According to r²SCAN, Cu at the bcc W Σ9 (114)[1-10] symmetric tilt GB (substitutional at the most compressed W site, one solute per 0.85 nm²) (remark: this method missed its lab check) has a segregation energy from a substitutional site in bulk W (negative if bound) of -1.26 eV.